formula	space group	system	method	remark	result
amorphous In-Ga oxide (In:Ga = 1:1)	-	O atom (bonded to 2 In and 1 Ga; 2.69 Å from the defect) (the lower in coupling of 2 such) at an O vacancy holding two H (charge 0; as two H on metals; the missing O was bonded to 3 In and 1 Ga; nearest metals In at 1.9 Å, In at 2.1 Å, Ga at 2.4 Å, In at 2.5 Å and In at 3.9 Å)	r²SCAN	such values missed their lab check; a learned potential made the glass	¹⁷O quadrupolar coupling constant C_Q 4.42 MHz; asymmetry parameter η of the electric field gradient tensor 0.53
(100) ScF3 at the fivefold site	-	ligand transfer F* + SiCl(CH3)3 → Cl* + SiF(CH3)3, which hands Cl to a top Sc atom (originally bonded to 5 F), lateral cell area of 1.62 nm²	HSE06-D3(BJ)//r2SCAN+rVV10	not checked against measurements	reactant adsorption energy before reaction (negative means binding) -1.07 eV; overall reaction energy, separated reactants to separated products -0.26 eV; E(adsorbed products) − E(separated reactants) -1.19 eV; reaction energy of the product desorption step 0.93 eV
bare Ag(111)	-	reaction H2 → H* + H* (dissociative adsorption), 1.15 nm² cell	r2SCAN+rVV10	not checked against measurements	reactant adsorption energy (negative if bound) -0.04 eV; energy of the product relative to the separated reactants 0.53 eV; reaction energy ΔE, separated reactants → product, at the most favorable site found 0.18 eV
CH3O adsorbed on CH2CHCHCH2-precovered Mo(110) with 1.8 CH2CHCHCH2 per nm²	-	simulation cell of 1.12 nm² in the surface plane	r2SCAN+rVV10//rev-vdW-DF2	the same calculation in rev-vdW-DF2 missed its lab check on clean surfaces; the layer has a lower arrangement that the search missed	formation energy relative to CH4(g), H2O(g) and H2(g) -0.39 eV; ΔΔE_ads vs. clean surface (positive = weaker binding) 0.18 eV
CH4 adsorbed on fluorinated hexagonal La2O3(0001) with 15.0 F per nm²	-	not dissociated, surface concentration 0.83E14 cm-2	HSE06-D3//r2SCAN+rVV10	not checked against measurements; one of several forms of this termination; the surface is metastable, as it has a lower form	adsorption energy (negative if bound) -0.22 eV
clean (111) surface of copper	-	C atom (bonded to O and Co, and to Cu of the surface; one of 4 alike) of intact adsorbed Co2(CO)8, areal coverage of 1.14 per square nanometer	RPBE ΔSCF on r2SCAN+rVV10 geometries	its lab check passed, but had no case like this; at best metastable, as a reacted form is lower	C 1s core-level binding energy (CLBE, Fermi-level reference, aligned to one measured peak) 285.72 eV
cubic diamond (carbon)	-	substitutional Rh impurity (RhC), charge 0, spin 1/2, about C3v symmetry, nucleus: C with 4 C at 1.48 to 1.55 Å, 4.34 Å from the atom with the most spin, mean of 3 alike	r2SCAN on HSE06 geometries	-	atomic spin population (Voronoi partitioning) 0.016 electrons
AlH(CH3) adsorbed on Al-terminated RuAl(100) precovered with 1.9 tmm per nm²	-	1.07 nm² cell, tmm: trimethylenemethane	rev-vdW-DF2	-	net adsorbate charge (Bader partitioning of the electron density) 0.41 e; work-function difference between the surface with and without the adsorbate -0.10 eV; wavenumber of the stiffest harmonic adsorbate mode 2997 cm-1
gas-phase ligand exchange Ir(Me-amd)(CO)2 + AlH3 → IrH(CO)2 + AlH2(Me-amd)	-	Me-amd: N,N'-dimethylacetamidinate	ωB97M-V on a saddle from the learned potential OrbMol-v2	not checked against measurements; DFT didn't confirm this saddle	E_el(TS) − E_el(separated reactants) for singlet step 2 of 2 -223.6 kJ/mol
β-Ga2O3	C2/m	Sr on Ga's site, charge +1, spin 1, on the Ga site with 6 O at a mean 2.00 Å, about Cs symmetry	PBEsol on HSE06 geometries	a lower, rearranged state exists	net unpaired spin on all gallium atoms combined -0.02 electrons; net unpaired spin on all oxygen atoms combined 2.00 electrons; net unpaired spin on all strontium atoms combined 0.02 electrons
InGaZnO4 in the amorphous state	-	O atom (bonded to 1 In, 2 Ga and 1 Zn; 2.99 Å from the defect) at an O vacancy holding one H (charge -1; as H on metal; the missing O was bonded to 1 In, 1 Ga and 1 Zn; nearest metals Ga at 1.7 Å, Zn at 1.7 Å, In at 2.4 Å, Ga at 2.6 Å and In at 2.9 Å)	LAK on r2SCAN geometries	such values missed their lab check; a learned potential made the glass; it may ionize in a larger cell; metals trap two of the electrons, and in HSE06 such forms are almost never as stable as charge +1	¹⁷O quadrupolar coupling constant C_Q 2.40 MHz
gaseous Ga(tBu)3	-	name: tris(tert-butyl)gallium	G0W0@ωB97X-D3(BJ)//ωB97X-D3(BJ)	not checked against measurements	binding energy of occupied level 2, counted from the highest, with levels of like energy grouped 11.2 eV; binding energy of occupied level 3, counted from the highest, with levels of like energy grouped 11.6 eV; binding energy of occupied level 4, counted from the highest, with levels of like energy grouped 11.7 eV; binding energy of occupied level 5, counted from the highest, with levels of like energy grouped 12.9 eV; binding energy of occupied level 6, counted from the highest, with levels of like energy grouped 13.3 eV; binding energy of occupied level 7, counted from the highest, with levels of like energy grouped 13.6 eV
aqueous In–P oxidation reaction between Br2 and the In(OH)2(H2O)–PH2 molecular cluster model of InP	-	+3 explicit H₂O, c(etchant) = 1 mol/L, stepwise oxidation, alternative to the most favorable path found	PBE0-D3(BJ)/SMD//B3LYP-D4	this method missed its lab check; rough, as a constrained structure stands in for a saddle; the metal has fewer neighbors than in many solids, so may react far more easily than its film; the metal may hold too few waters; ωB97M-V's barriers on metals are below measured ones	Gibbs energy of activation at 25 °C taken as the largest increase from the reactants or any preceding minimum 13.9 kJ/mol
(110) surface of germanium with every outermost atom terminated by a single hydrogen atom	-	etch step (*Ge)(*GeH)GeF2 → the surface without it + GeF2(g) (GeF2 leaving; once the site has reacted with 1 HF), periodic slab with a lateral area of 1.36 nm²	r2SCAN+rVV10	this method missed its lab check on barriers	activation energy 1.61 eV; reverse barrier from the adsorbed products 0.67 eV
ScAl	Pm-3m	Nb on Sc's site	optB86b-vdW on r2SCAN geometries	not checked against measurements	Nb impurity formation energy, referenced to bulk Nb and bulk Sc 1.15 eV
antiparallel bilayer HfS2 sliding from AbC AcB to AbC BaC stacking	-	strain: +4% biaxial, stacking order: bottom → top, anions: uppercase	rev-vdW-DF2	not checked against measurements	maximum lateral force per unit area during interlayer sliding 245 MPa
V_C near the SiO2/4H-SiC(1-100) interface	-	0.2 Å into the 4H-SiC from interface 1, at a site bonded to 1 O + 3 Si, Fermi level at the VBM of 4H-SiC, against graphite	HISS	one site in one model; the defect moves or rebonds away from this site; not checked against measurements	defect formation energy in charge state +2 -3.82 eV
sinoite (disilicon dinitride oxide)	-	O–Al defect pair (ON–AlSi), charge -1, spin 1/2, about C1 symmetry, nucleus: Si with 1 O at 1.62 Å and 2 N at 1.74 to 1.75 Å, with the most spin	r2SCAN on HSE06 geometries	this charge is never the stable one; the isotropic part lacks core polarization	²⁹Si Fermi contact term -934 MHz; ²⁹Si anisotropic HFCC A_aniso (A∥ = A_iso + 2A_aniso) -58.7 MHz
SiC	F-43m	recoiling C atom, bonded to 4 Si, 184-atom cell at 0 K, kicked along [-0.2 -1 -0.57], 29° from pointing at a bonded neighbour, on a line that passes 0.9 Å from the Si atom 1.6 Å ahead	r2SCAN molecular dynamics	not checked against measurements	stored energy E_stored of the relaxed displacement damage from a primary knock-on atom of 35.7 eV 6.41 eV; stored energy E_stored of the relaxed displacement damage from a primary knock-on atom of 61.6 eV 9.56 eV; stored energy E_stored of the relaxed displacement damage from a primary knock-on atom of 81 eV 11.70 eV; stored energy E_stored of the relaxed displacement damage from a primary knock-on atom of 88.7 eV 11.66 eV
β-ZrF4(100) plus one ZrF4 formula unit	-	reaction Zr(OH)4* → Zr(OH)4(g) at the added Zr atom (originally bonded to 6 F), lateral cell area of 1.54 nm²	ωB97M-V//r2SCAN+rVV10	not checked against measurements	energy required for desorption of the etch product 3.39 eV
magnesium monoxide (MgO)	Fm-3m, no. 225	N–Li defect pair (NO–LiMg), charge +1, spin 1/2, about C1 symmetry, nucleus: O with 1 N at 1.44 Å, 1 Li at 1.92 Å and 3 Mg at 1.99 to 2.28 Å, 1.44 Å from the atom with the most spin	PBEsol on HSE06 geometries	this charge is never the stable one	isotropic ¹⁷O HFCC -5.90 MHz; ¹⁷O dipolar hyperfine coupling T (A∥ = a_iso + 2T) -27.2 MHz; quadrupolar coupling constant χ of oxygen-17 -12.4 MHz; atomic spin population (Voronoi partitioning) 0.155 electrons
decomposition of adsorbed MoBr2 to adsorbed MoBr and adsorbed Br on the silicon-terminated (10-11) face of hexagonal MoSi2	-	-	r2SCAN+rVV10//rev-vdW-DF2	this method puts whole depositions too far uphill; the surface itself rearranges	ΔE_rxn (species adsorbed separately) -0.37 eV
reaction CH3CHCH2* → CH2CHCH2* + H* on Si-terminated IrSi(011) (axes b < a < c) precovered with 15.3 Si per nm²	-	simulation cell of 1.57 nm² in the surface plane	harmonic transition-state theory on optB88-vdW//rev-vdW-DF2	the same calculation in rev-vdW-DF2 missed its lab check on clean surfaces' barriers; the surface itself rearranges; an adsorbed state may be short-lived; the barrier may be too high, as the path starts above the reactants' lowest state; the layer is metastable	log₁₀(k_−1/s⁻¹), reverse step, per site with θ = 1 for each reacting adsorbate, T = 300 °C -1.4
α-Al2O3(1-102) after hydroxylation, with 4.1 OH/nm² in terminal and 4.1 OH/nm² in bridging positions	-	Cl atom (bonded to Al of the surface; accepting 2 H bonds from O) of reacted SiH2Cl2 (split into ClH2Si (on O) and Cl (on Al)), areal coverage of 0.82 per square nanometer	PBEsol ΔSCF on r2SCAN+rVV10 geometries	its lab check passed, but had no case like this; other products may be lower	Cl 2p3/2 core ionization energy (relative to the vacuum level of the surface with no adsorbate, calibrated using one experimental peak) 203.90 eV